According to GGA-PBE, Sn substituting for Pb (next to 10 Pb and 2 Sb) in Pb4Sb (P-1) (1 in 28) (remark: doubtful: the cells may differ in a second way, such as a distortion that only some of them made, so their differences needn't come from the stated change) has an average of the 12 shortest interatomic distances from the doping site of 3.525 angstrom.

According to GGA-PBE, ordered Si₀.₅Ge₀.₁₂₅Sn₀.₃₇₅ (P2) has an incompressibility of 58 GPa.

At the GGA-PBEsol level, the neutral V(Ge) defect in TiPtGe (I4̄m2) (+0.8% biaxial epitaxial strain on (001) (ordered-phase indexing), 24-atom simulation cell) shows an average outward displacement of the defect's nearest neighbors of 0.032 angstrom and a max. displacement of host atoms of 0.039 angstrom.

At the r²SCAN level, a (010) slab of CdHgZnTe₃ (Imm2) (slab thickness = 4.5 Å) shows a mean NN distance of 2.678 angstrom, a film thickness (nucleus to nucleus) of 2.779 angstrom and a separation of the closest pair of atoms of 2.568 angstrom.

According to GGA-PBE, a (001) slab of HfZr₂N₃ (Immm) (slab thickness = 4.9 Å) has a theoretical band gap of 0.0 eV.

At the r²SCAN level, the (100) surface of ZrGa3 (I4/mmm) (7.8 Å film) (remark: doubtful: it includes the strain energy of another functional's geometry) shows a surface energy σ of 1.6 J/m^2.

At the MACE-MPA-0 (machine-learned potential) level, Mg2SnSiN4 (Pc) shows a Hill shear modulus of 72.85 GPa, a polycrystalline Young's modulus (Hill) of 185.2 GPa and a highest Γ-point phonon frequency of the simulation cell of 719.2 cm-1.

According to PET-MAD-S 1.6 (machine-learned potential), L12 PdAu₃ has an average volume per atom of 17 Å^3/atom.

At the MEAM (force field) level, the (11-20) surface of NiCu3 (R-3m) (5.0 Å film) shows a surface energy σ of 1.5 J/m^2.

According to PET-OMat-S (machine-learned potential), a (100) slab of ordered Na₀.₅Li₀.₅C (Imm2) (slab thickness = 8.1 Å) has a surface energy σ of 0.2 J/m^2.

According to GGA-PBE, a free-standing 2D crystal of BiSb₃S₆ has a mean NN distance of 2.552 angstrom, a thickness d from the bottommost to the topmost atom of 5.170 angstrom, an a-axis lattice constant of 3.912 angstrom, a cell parameter along the b axis of 10.83 angstrom, a mean Sb–neighbor distance (3 nearest neighbors) of 2.590 angstrom and a mean Bi–neighbor distance (3 nearest neighbors) of 2.675 angstrom.

According to GGA-PBEsol, the neutral Nb(Ta) defect in ordered AgTa₀.₅Nb₀.₅O₃ (R3̄) (40-atom simulation cell, with respect to the elemental phases) has an E_form of 0.6 eV.